First-principles data

1. Mg₂CdZnTe₄ (I4̄, No. 82): PET-OMAD-S (machine-learned potential) arithmetic mean of the Voigt and Reuss shear moduli 13.91 GPa, aggregate Young's modulus Y (VRH) 37.29 GPa, elastic tensor component C11 50.56 GPa, elastic tensor component C12 32.99 GPa, elastic tensor component C13 33.31 GPa, elastic tensor component C33 50.06 GPa
2. Cd₃HgS₂Te₂ (P3m1, No. 156): N12 arithmetic mean of the Voigt and Reuss shear moduli 15.03 GPa, aggregate Young's modulus Y (VRH) 40.58 GPa, elastic tensor component C11 65.81 GPa, elastic tensor component C12 36.67 GPa, elastic tensor component C13 30.73 GPa, elastic tensor component C33 78.77 GPa
3. Ba₁₀LaMg (I4/mmm, No. 139): MACE-MPA-0 (machine-learned potential) (remark: doubtful: it relaxed to a cell whose proportions differ from the given one's by over 8%) arithmetic mean of the Voigt and Reuss shear moduli 5.63 GPa, aggregate Young's modulus Y (VRH) 14.63 GPa, elastic tensor component C11 20.63 GPa, elastic tensor component C12 5.23 GPa, elastic tensor component C13 10.52 GPa, elastic tensor component C33 16.06 GPa
4. Cs₂Na₂OAt₂ (I4/mmm, No. 139): SG4 arithmetic mean of the Voigt and Reuss shear moduli 4.90 GPa, aggregate Young's modulus Y (VRH) 12.64 GPa, elastic tensor component C11 22.67 GPa, elastic tensor component C12 20.20 GPa, elastic tensor component C13 1.74 GPa
5. LiAlS₂O₈ (C2/m, No. 12): SevenNet-0+D3(BJ) (machine-learned potential) arithmetic mean of the Voigt and Reuss shear moduli 44.75 GPa, aggregate Young's modulus Y (VRH) 106.2 GPa, VRH Poisson's ratio 0.187, polycrystalline P-wave velocity 6.232 km s⁻¹, vt (polycrystal) 3.868 km s⁻¹, Debye temperature derived from elastic moduli 580.6 K
6. Au₂InGaTe₄ (P1, No. 1): rVV10 arithmetic mean of the Voigt and Reuss shear moduli 8.36 GPa, aggregate Young's modulus Y (VRH) 22.22 GPa, highest Γ-point phonon frequency of the simulation cell 214.8 1/cm, VRH Poisson's ratio 0.329
7. Ti₅Cu (P4/mmm, No. 123): MACE-MPA-0 (machine-learned potential) arithmetic mean of the Voigt and Reuss shear moduli 29.78 GPa, aggregate Young's modulus Y (VRH) 82.88 GPa, elastic tensor component C11 190.1 GPa, elastic tensor component C12 74.70 GPa, elastic tensor component C13 123.4 GPa, elastic tensor component C33 127.8 GPa
8. P₂Se₃ (P3̄m1, No. 164): MACE-MPA-0+D3(BJ) (machine-learned potential) arithmetic mean of the Voigt and Reuss shear moduli 19.17 GPa, aggregate Young's modulus Y (VRH) 50.46 GPa, elastic tensor component C11 77.16 GPa, elastic tensor component C12 33.98 GPa, elastic tensor component C13 30.51 GPa, elastic tensor component C33 68.65 GPa